r2SCAN+rVV10 run on TlCeGeS₄ (P1̄) finished: site moments (Ce) = 0.99 μB
r2SCAN meta-GGA run on TiMnFe (Imma) finished: site moments (Ti) = -1.11 μB, site moments (Mn) = 2.60 μB, site moments (Fe) = 2.15 μB
r2SCAN meta-GGA run on WCo₇ (P6̄m2) finished: site moments (W) = -0.49 μB
r2SCAN meta-GGA run on Fe₄Pd₁₅Pt (P4/mmm) finished: site moments (Pt) = 0.18 μB
r2SCAN+U run on NaBaMoF₆ (P312) finished: site moments (Mo) = 1.76 μB, site moments (F) = 0.03 μB
r2SCAN+rVV10 run on K3Pt2S4 (Cmcm) finished: site moments (S) = 0.09 μB
r2SCAN meta-GGA run on Li₃SrFeN₃ (R3̄) finished: site moments (Fe) = 2.17 μB, site moments (N) = 0.09 μB
r2SCAN meta-GGA run on MoMn₅Co₆ (Immm) finished: site moments (Mo) = -0.36 μB
r2SCAN+rVV10 run on NiPtSe₄ (P2/m) finished: site moments (Ni) = 0.26 μB
r2SCAN+rVV10 run on Sr₂CeInS₅ (Cmc2₁) finished: site moments (Ce) = 0.99 μB
r2SCAN meta-GGA run on HfZrFeNi (F-43m) finished: site moments (Hf) = -0.19 μB, site moments (Zr) = -0.19 μB, site moments (Fe) = 1.66 μB, site moments (Ni) = 0.53 μB
r2SCAN meta-GGA run on Co₃ZnN (Pm3̄m) finished: site moments (Co) = 1.18 μB, site moments (Zn) = -0.07 μB, site moments (N) = 0.12 μB